Simulation summary

ionizing electron collision that splits a free TiF molecule to give F + Ti⁺ + 2e by r²SCAN-D4//ωB97X-D3(BJ) (remark: not checked against measurements) -> reaction threshold energy from thermochemistry at 0 K 12.68 eV
the gas-phase dissociative electron attachment e⁻ + OsF3 → OsF2⁻ + F by CCSD(T)//ωB97X-D3(BJ) (remark: not checked against measurements) -> reaction threshold energy from thermochemistry at 0 K 1.24 eV
gas-phase dissociative ionization e⁻ + TiCpF → TiCp⁺ + F + 2 e⁻ by ωB97M-V//ωB97X-D3(BJ) (remark: not checked against measurements) -> reaction threshold energy from thermochemistry at 0 K 12.16 eV
gas-phase dissociative electron attachment e⁻ + Hf(NMe2)(OH) → Hf(OH)⁻ + NMe2 by ωB97M-V//ωB97X-D3(BJ) (remark: not checked against measurements; an electronic state is unsure) -> reaction threshold energy from thermochemistry at 0 K 4.00 eV
H⁻ + SiH2I⁺ ion-pair channel of gas-phase SiH3I under electron impact by PBE0-D3(BJ)//ωB97X-D3(BJ) (remark: not checked against measurements) -> reaction threshold energy from thermochemistry at 0 K 10.75 eV
O⁻ production by DEA to gas-phase VOF3 with VF3 as the neutral fragment by CCSD(T)//ωB97X-D3(BJ) (remark: not checked against measurements; some of this molecule's thresholds have a large triples correction) -> reaction threshold energy from thermochemistry at 0 K 4.58 eV
EI fragmentation SnF(NH2) + e⁻ → [NH2]⁺ + SnF + 2e⁻ (gas phase) by B2GP-PLYP-D3(BJ)//ωB97X-D3(BJ) (remark: not checked against measurements) -> reaction threshold energy from thermochemistry at 0 K 14.42 eV
gas-phase ion-pair formation e⁻ + SiCpMe2 → SiMe2⁺ + Cp⁻ + e⁻ by B2GP-PLYP-D3(BJ)//ωB97X-D3(BJ) (remark: not checked against measurements) -> reaction threshold energy from thermochemistry at 0 K 7.90 eV